DFT results

Crystal; Space group; Theory; Remark; ΔEf [eV atom⁻¹]
PdSrAs2O6; R3m; DFT (r2SCAN); -; -1.3
TaCrMg2N4; P2/m; BEEF-vdW; doubtful: it includes the strain energy of another functional's geometry; -0.9